{"formula": "K2PdAs2", "sg": "Cmcm", "xc": "r²SCAN+rVV10", "theoretical density [g cm⁻³]": 4.05, "energy above the convex hull of competing phases [meV atom⁻¹]": -69, "cohesive energy Ec [eV atom⁻¹]": 3.09}
{"formula": "Li₂MgPd₃In₂", "sg": "Pmmm", "case": "non-spin-polarized", "xc": "r²SCAN+rVV10", "theoretical density [g cm⁻³]": 7.49, "cohesive energy Ec [eV atom⁻¹]": 3.52, "density of states at the Fermi level [per eV per atom]": 0.339}
{"formula": "Hg₂OBr", "sg": "C2/c", "xc": "r²SCAN+D4", "theoretical density [g cm⁻³]": 8.22}
{"formula": "LuNi₃B₂", "sg": "P6/mmm", "xc": "r2SCAN meta-GGA", "theoretical density [g cm⁻³]": 9.63, "cohesive energy Ec [eV atom⁻¹]": 5.61, "density of states at the Fermi level [per eV per atom]": 0.62}
{"formula": "ScCoC", "sg": "P42/mmc", "xc": "r2SCAN meta-GGA", "theoretical density [g cm⁻³]": 4.93, "energy above the convex hull of competing phases [meV atom⁻¹]": 42, "cohesive energy Ec [eV atom⁻¹]": 5.84, "density of states at the Fermi level [per eV per atom]": 0.38}
{"formula": "Fe2IrPd", "sg": "I4/mmm", "xc": "r2SCAN meta-GGA", "theoretical density [g cm⁻³]": 12.49, "energy above the convex hull of competing phases [meV atom⁻¹]": 51, "cohesive energy Ec [eV atom⁻¹]": 5.26, "density of states at the Fermi level [per eV per atom]": 0.68}
{"formula": "Cs₆Cu₃Cl₁₀", "sg": "C2", "xc": "r²SCAN+rVV10", "theoretical density [g cm⁻³]": 4.06, "energy above the convex hull of competing phases [meV atom⁻¹]": 30, "cohesive energy Ec [eV atom⁻¹]": 3.33, "density of states at the Fermi level [per eV per atom]": 0.22}
{"formula": "monoclinic Gd₂O₃", "sg": "C2/m", "xc": "DFT (PBE)", "theoretical density [g cm⁻³]": 8.18, "energy above the convex hull of competing phases [meV atom⁻¹]": 38, "cohesive energy Ec [eV atom⁻¹]": 6.77, "measured": "density = 8.298 g/cm³ (monoclinic)"}
{"formula": "Rh2In11", "sg": "Pm", "xc": "r2SCAN meta-GGA", "theoretical density [g cm⁻³]": 7.46, "energy above the convex hull of competing phases [meV atom⁻¹]": 51, "cohesive energy Ec [eV atom⁻¹]": 3.06, "density of states at the Fermi level [per eV per atom]": 0.42}
{"formula": "BaHS(OH)", "sg": "Pnma", "xc": "r²SCAN+rVV10", "theoretical density [g cm⁻³]": 3.79, "energy above the convex hull of competing phases [meV atom⁻¹]": 59, "cohesive energy Ec [eV atom⁻¹]": 4.14}
{"formula": "Pb₂FeTaO₆", "sg": "C2", "xc": "r²SCAN+U", "theoretical density [g cm⁻³]": 8.69, "energy above the convex hull of competing phases [meV atom⁻¹]": 189, "density of states at the Fermi level [per eV per atom]": 0.10}
{"formula": "K5Ni2Sn7As6", "sg": "P3m1", "xc": "r2SCAN meta-GGA", "theoretical density [g cm⁻³]": 4.74, "energy above the convex hull of competing phases [meV atom⁻¹]": 28, "cohesive energy Ec [eV atom⁻¹]": 3.08, "density of states at the Fermi level [per eV per atom]": 0.15}
{"formula": "K₂TlSbI₆", "sg": "R3", "xc": "r2SCAN meta-GGA", "theoretical density [g cm⁻³]": 4.10, "cohesive energy Ec [eV atom⁻¹]": 2.36}
{"formula": "K₂CuO₂", "sg": "Immm", "xc": "r²SCAN+rVV10", "theoretical density [g cm⁻³]": 3.86, "cohesive energy Ec [eV atom⁻¹]": 3.53}
{"formula": "Li₆B₅C₇", "sg": "P-62m", "xc": "DFT (PBE)", "theoretical density [g cm⁻³]": 2.21, "energy above the convex hull of competing phases [meV atom⁻¹]": 7, "cohesive energy Ec [eV atom⁻¹]": 5.64, "density of states at the Fermi level [per eV per atom]": 0.13}
{"formula": "VMoO₂F₄", "sg": "I4/m", "xc": "r²SCAN+rVV10", "theoretical density [g cm⁻³]": 3.90, "energy above the convex hull of competing phases [meV atom⁻¹]": 88, "cohesive energy Ec [eV atom⁻¹]": 5.27, "density of states at the Fermi level [per eV per atom]": 0.16}
{"formula": "Cs2Fe2AuO3", "sg": "R32", "xc": "r2SCAN meta-GGA", "theoretical density [g cm⁻³]": 5.66, "cohesive energy Ec [eV atom⁻¹]": 4.15}
{"formula": "CoF₄", "sg": "P1", "xc": "r²SCAN+U", "theoretical density [g cm⁻³]": 2.90, "energy above the convex hull of competing phases [meV atom⁻¹]": 46}
{"formula": "anosovite-type Ta₃N₅", "xc": "r2SCAN meta-GGA", "theoretical density [g cm⁻³]": 9.95, "energy above the convex hull of competing phases [meV atom⁻¹]": -114, "cohesive energy Ec [eV atom⁻¹]": 7.25, "measured": "density = 9.85 g/cm³"}
{"formula": "Ba₂ScGaS₅", "sg": "Ima2", "xc": "r2SCAN meta-GGA", "theoretical density [g cm⁻³]": 3.85, "energy above the convex hull of competing phases [meV atom⁻¹]": 32, "cohesive energy Ec [eV atom⁻¹]": 4.82}
{"formula": "CaAgBr₃", "sg": "P-3m1", "xc": "optB86b-vdW", "theoretical density [g cm⁻³]": 4.26, "energy above the convex hull of competing phases [meV atom⁻¹]": 21}
{"formula": "KNaFeSi4O10", "sg": "P-1", "xc": "r²SCAN+U", "theoretical density [g cm⁻³]": 2.77, "energy above the convex hull of competing phases [meV atom⁻¹]": -20, "measured": "density = 2.78 g/cm³ (fenaksite, calculated from X-ray cell, natural sample)"}
{"formula": "CuCdO₂", "sg": "P2₁/m", "xc": "r2SCAN meta-GGA", "theoretical density [g cm⁻³]": 6.82, "energy above the convex hull of competing phases [meV atom⁻¹]": 77, "cohesive energy Ec [eV atom⁻¹]": 3.59}
{"formula": "K₃NaP₆", "sg": "F222", "xc": "r²SCAN+rVV10", "theoretical density [g cm⁻³]": 2.06, "cohesive energy Ec [eV atom⁻¹]": 3.03}